Bi(SO4)F in C2/m / HSE06 hybrid DFT / electronic permittivity: 3.05 / refractive index: 1.75 / birefringence: 0.046 / reflectance below the gap: 0.074 / electronic polarisability: 9.96 Å³ per formula unit
BaAg2ZrS4 in I222, holes / r2SCAN + spin-orbit coupling / Seebeck coefficient at 900 K (doping 1e+18 per cm³): 527 μV/K / Seebeck coefficient at 900 K (doping 1e+19 per cm³): 337 μV/K / Seebeck coefficient at 900 K (doping 1e+20 per cm³): 157 μV/K